DFT results

With PBEsol, we obtain for the In_Sn defect in D019 SnNi₃ (substituted fraction x = 1/6) (remark: doubtful: the average over energy may be far from the value at the Fermi level itself, and can even change the other way) a density of states N(E) averaged over approximately E_F ± 0.4 eV of 0.884 states/eV per atom. Calculations on the Sn_Sb defect (site 3 of 4) in Ga₄HgSb₄Te in R3m (substituted fraction x = 1/16) with optB88-vdW (remark: doubtful: it includes the strain energy of another functional's geometry) yield a ΔE_sub of 0.58 eV. Calculations on the YSr₄Te₅(110) surface in I4/m (7.2 Å thick layer) with r2SCAN yield a mean NN distance of 3.187 Å, a height difference between the highest and lowest nuclei in the film of 5.708 Å and a minimum nearest-neighbour distance of 3.148 Å. With PBEsol, we obtain for Hf substituting for Ga in wurtzite GaN in P63mc (1 in 18) (remark: doubtful) an extinction coefficient k at 193 nm of 1.639. Calculations on Pb substituting for Ga in In2Ga2PAs3 in P-4m2 (1 in 8) with PBEsol+D3 (remark: doubtful: it includes the strain energy of another functional's geometry) yield a ΔE_sub of 1.39 eV. With r2SCAN, we obtain for the Te_Ca defect in CuCaO₂ in P4/mmm (substituted fraction x = 1/8) a ΔE_sub of 6.14 eV. With r2SCAN, we obtain for the (010) surface of TiMnSb in Pnma (7.6 Å film) (remark: doubtful) a surface energy of 1.22 J/m2. With HSE06, we obtain for Pb₃CuNb₁₂ in Fm-3 a mean atomic volume of 18.4 Å3/atom. Calculations on Mo₆S₇Br in P1 (short dopant–dopant distance) with HSE06 yield a calculated largest eigenvalue gap in the neighborhood of the Fermi level of 1.023 eV and a calculated energy separation between the highest filled and lowest empty states of 0.066 eV. Calculations on the (11-20) surface of Hf2NiCu3Al2 in P3m1 (4.1 Å film) with HSE06 (remark: doubtful: it includes the strain energy of another functional's geometry) yield a surface energy of 1.89 J/m2. Calculations on the Zn_Pd defect in Pd₂B in Pnnm (substituted fraction x = 1/16) with r2SCAN+SOC yield a density of states N(E) averaged over approximately E_F ± 0.4 eV of 0.234 states/eV per atom. Calculations on the v_V⁰ defect (site 1 of 3) in In₂V₃TiC₂ in P3m1 (32 atoms per supercell, pure elements as reference) with PBEsol yield a defect formation enthalpy ΔH_f of 3.39 eV. Calculations on the Au_Pt defect in Al₂PtV in P4/mmm (substituted fraction x = 1/8) with r2SCAN yield a ΔE_sub of 1.29 eV. With r2SCAN, we obtain for AuVTi₂ in P4₂/mmc a cell parameter a of 5.004 Å and a c of 4.982 Å. With SCAN+rVV10, we obtain for the VLiSe₂(11-20) surface in R3m (10.1 Å thick layer) an EA of 4.41 eV. With r2SCAN, we obtain for the Pd_Cu defect in Bi₃CuLa₅ in P6₃/mcm (substituted fraction x = 1/4) a cell parameter a of 9.836 Å, a c of 6.761 Å, an average of the 8 shortest interatomic distances from the doping site of 3.126 Å and a change in average atomic volume of 0.096 %.